compound, symmetry, case, method, remark, result
P63mc phase of ZnO incorporating 2.6×10²¹ Lu atoms per cm³ in place of 6.25% of its Zn atoms, -, "neutral dopants in a periodic supercell, undoped r2SCAN lattice parameters, without SOC", LAK on r2SCAN geometries, not checked against measurements, rigid-band Fermi level above the CBM of the pristine host at the same electron density 1.737 eV; rigid-band DOS at E_F of the host at the same n-type carrier concentration 3.3e+21 per eV per cm³
amorphous SiO2 surface with an OH density of 4.1 nm⁻², -, "etch step (*O)3Si(OH) + FNO(g) → (*O)3SiF + OH(NO)(g) (FNO replacing OH), initial d(Si–O) = 1.59, 1.61, 1.64, 1.65 Å at one Si site, 1.45 nm² supercell", r2SCAN+rVV10, "not checked against measurements; one patch of a glass that a learned potential made; one site of one small amorphous model; the surface is metastable, as it has a lower form", "adsorption energy before reaction (negative if bound) -0.57 eV; net reaction energy including product desorption, relative to the separated reactants -0.52 eV; energy of reaction from the isolated reactants to the adsorbed products, without desorption -0.70 eV; product desorption energy 0.18 eV"
interstitial H in a non-crystalline In-Ga-Zn mixed oxide (In:Ga:Zn = 4:2:3 by moles of metal), -, site-averaged, DD-PBE0, "a learned potential made the glass; not checked against measurements; some of its traps are shallow in r2SCAN, and may ionise in a larger cell", E(OH beside 2 trapped e⁻) − E(hydride) at charge -1 -0.43 eV
reaction ZrOF(g) + e⁻ → ZrF(g) + O⁻(g), -, -, PBE0-D3(BJ)//ωB97X-D3(BJ), not checked against measurements; a ground state's spin is unsure, minimum energy thermochemically required for the reaction at 0 K 6.38 eV
tetragonal ZrO2 (P42/nmc) whose cation sites are 3.12% Al and 3.12% Y and whose O sites are 1.56% vacant for charge compensation, -, "zero pressure, one Zr30AlYO63 SQS", HSE06 on r2SCAN+rVV10 geometries, the same calculation in r2SCAN+rVV10 missed its lab check, ΔE relative to the polar Pca2_1 phase 1.6 meV per formula unit
GaAs, "F-43m, #216", "C_Ga at the As core of the 90° Shockley partial dislocation, Burgers vector 1/6⟨112⟩, line along ⟨110⟩, glide plane (111), core structure: glide set, with the double-period reconstruction, one defect per 16.0 Å of line", r²SCAN, "this method missed its lab check in Si; the core shifts or is rebuilt, so it depends on the defects' spacing", "dislocation binding energy of the defect with charge 0, positive if attractive 0.87 eV"
p(2×2) asymmetric-dimer reconstruction of clean Si(100), -, "surface Si atom (bonded to 3 Si, and to O of the adsorbate; 0.3 Å below the adsorbate-free surface's top heavy atom; one of 2 alike) beside reacted acetylacetone (enol) (split into C5H7O (on Si) and OH (on Si)), θ = 0.85 nm⁻²", HSE06 ΔSCF on r2SCAN+rVV10 geometries, other products may be lower, "Si 2p3/2 core-level binding energy (CLBE, from the surface's pre-adsorption vacuum level, aligned to one measured peak) 105.14 eV; Si 2p3/2 BE shift from the substrate signal 0.84 eV"
BHN(CH3)2* → BN(CH3)2* + H* on Mo(111), -, -, rev-vdW-DF2, -, "B–H distance in the transition state, breaking bond 1.71 Å; imaginary frequency of the transition state (magnitude, rigid slab) 613 cm-1; q_Bader(ads) at the TS -0.84 e; ZPE correction to the forward barrier -0.10 eV"
atomic Rh adsorbed on Rh(111) precovered with 9.9 AlCl per nm², -, surface cell area 1.01 nm², RPBE//rev-vdW-DF2, the same calculation in rev-vdW-DF2 missed its lab check on clean surfaces, formation energy relative to Rh(s) 0.50 eV; shift in adsorption energy vs. the clean surface (positive if weaker) -0.87 eV
a-Zn2SiO4, -, "reaction Zn-O + H2O → Zn-OH + H-O of one molecule with one Zn-O bond, lowest value found among bonds of this type", r2SCAN on r2SCAN+rVV10 geometries, the same calculation in r2SCAN+rVV10 missed its lab check on reaction energies; a learned potential made the glass; the search is unsure in glasses with a metal; includes a settling of the glass itself, product-state energy with the free molecule plus empty glass as the zero of energy (negative = more stable) -1.35 eV
two-atom system of uncharged Rb and Xe in free space, -, "lowest electronic state found, positive when Xe carries the partial positive charge", scalar-relativistic r2SCAN, -, dipole moment function μ(R) at R = 3.5 Å 2.15 D; dipole moment function μ(R) at R = 3.75 Å 1.87 D; dipole moment function μ(R) at R = 4 Å 1.54 D
aqueous oxidation of the Si-Si bond of Si(SiH3)(PH2)(OH)-SiH3 (a cluster model of silicon with phosphorus) by peracetic acid, -, multistep oxidation in 1 M etchant with 3 extra explicit solvent waters, r2SCAN-D4/SMD//B3LYP-D4, this method missed its lab check, "complexation free energy at 25 °C (reactant complex minus separated reactants) 18.3 kJ/mol; first transition-state free energy with respect to infinitely separated reactants (silicon–oxygen bond formation and hydrogen transfer, 25 °C) 67.2 kJ/mol; relative Gibbs energy of the intermediate adduct (25 °C, separated reactants taken as zero) 55.2 kJ/mol; free energy of the second transition state (formation of the Si-O bond with cleavage of the Si-Si and O-O bonds) with respect to the isolated reactants at 25 °C 46.5 kJ/mol; Gibbs free energy change from the separated reactants to the product complex at 25 °C -492.3 kJ/mol"
pristine W(110), -, "HfCl4 adsorbed on a full inhibitor layer of butylphosphonic acid (bound by BuPO3H2 → PC4H10O3* + ½ H2; 5.4 per nm²), 1.48 nm² supercell", r2SCAN+rVV10, not checked against measurements; the reference layer relaxed to a lower form, "energy of molecular adsorption, with negative values meaning bound -0.45 eV"
m-HfO2(001) with TiN(111) top and bottom electrodes, -, Ti atom (bonded to 3 N at 2.10 to 2.11 Å and 2 O at 2.25 to 2.26 Å; in the electrode's outer plane) in a stack, LAK ΔSCF on r2SCAN geometries, atoms' shifts narrowly missed their lab check; one small model of the interface, "XPS binding energy of Ti 2p3/2 with respect to the Fermi level, calibrated to a single experimental line 454.64 eV; relative Ti 2p binding energy (mean line inside the electrode set to zero) -0.45 eV"
the aqueous cleavage of the Si-Si bond of Si(SiH3)F2-SiH3 (a cluster model of silicon) by HF2⁻, -, "3 further explicit waters, etchant at 1 mol/L, an alternative to the lowest path found, associative path", LC-ωPBE-D3(BJ)/SMD//B3LYP-D4, this method missed its lab check; the vibrations don't confirm a saddle, "effective activation Gibbs energy at 25 °C (maximum rise above the lowest preceding minimum, reactants included) 79.5 kJ/mol"
near-interface H interstitial at Al2O3 on GaN(0001), -, "a-Al2O3 on Ga-face GaN(0001), interface 1, 3.7 Å into the a-Al2O3, 1 O neighbours for q = +1, 1 Al for q = -1", r²SCAN, one site in one model; shallow levels aren't counted; its depth differs with its charge, preferred charge state in the p-type limit (Fermi level at the GaN VBM) 1 e; equilibrium charge state with E_F at the conduction band edge of GaN -1 e